## tetragonal NaGaTe₂ (I4/mcm, #140)
r2SCAN results
theoretical density: 4.96 g/cm³
decomposition energy (negative if stable): 8 meV per atom
cohesive energy (E_coh): 2.83 eV/atom

## tetragonal Cs₂Ca₂BiSb (P4mm, #99)
r2SCAN with spin-orbit coupling results
Rashba character of the spin texture around the conduction band minimum in r²SCAN: 0.00 %
valley splitting at the valence band maximum (r2SCAN): 0.000 meV

## monoclinic HgCdGeS₄ (Pc, #7)
HSE06+D3 results
volume per atom: 23.4 Å³/atom

## triclinic NaWO₃ (P1̄, #2)
r2SCAN results
bulk modulus B0: 134 GPa